DFT results

YScTa2Ir4SbP3 (Pm, no. 6)
functional: HSE06 hybrid DFT
mixing enthalpy with respect to Pm YScTa2Ir4Sb4 and Pm YScTa2Ir4P4: 24.83 meV per atom